Simulation summary

formula  case  theory  remark  Ga 2p core-level binding energy shift relative to the Ga average in the defect-free film [eV]
amorphous InGaZnO<sub>4</sub> with a low mass density of 5.53 g cm⁻³  Ga atom (neighbours O at 1.83, 1.87 and 1.88 Å; H at 1.62 Å; nearest metal Ga at 2.97 Å; 1.62 Å from the defect) at an O vacancy holding one H (charge -1; as H on metal; the missing O was bonded to 1 In, 1 Ga and 2 Zn; nearest metals Ga at 1.9 Å, Zn at 2.0 Å, In at 2.2 Å, Zn at 2.7 Å and Ga at 3.5 Å)  LAK ΔSCF on r2SCAN geometries  not checked against measurements; a learned potential made the glass; it may ionize in a larger cell; metals trap two of the electrons, and in HSE06 such forms are almost never as stable as charge +1; without the cell's charged background, about 0.2 eV higher per unit of positive charge  0.23